We ran transition-state theory on rev-vdW-DF2//r2SCAN+rVV10 (no better than guessing on published processes) on the initial uptake of Mo(C6H6)2 after the inhibitor aniline (100 Pa; a layer with a one-molecule gap in each cell wherever it stays) on bare TiN(100) versus amorphous SiO2 with 4.1 OH per nm² (precursor at 10 Pa) (remark: this method missed its lab check on sticking probabilities; first steps on ideal surfaces, not a film's selectivity; one patch of a glass that a learned potential made; the limits are for a further step that takes 1 s or no time; the slab has a lower form; this approach missed its lab check on selectivity; uptake on SiO2 may be too low; uptake on TiN(100) is rough) and found that its lower bound of log10 of the TiN(100)-to-SiO2 uptake-rate ratio at 150 °C is -4.6, its lower bound of log10 of the TiN(100)-to-SiO2 uptake-rate ratio at 250 °C is -3.6, its lower bound of log10 of the TiN(100)-to-SiO2 uptake-rate ratio at 350 °C is -2.9, its upper bound on log10(r_TiN(100)/r_SiO2) at 150 °C is -1.1, its upper bound on log10(r_TiN(100)/r_SiO2) at 250 °C is 1.8 and its upper bound on log10(r_TiN(100)/r_SiO2) at 350 °C is 3.8.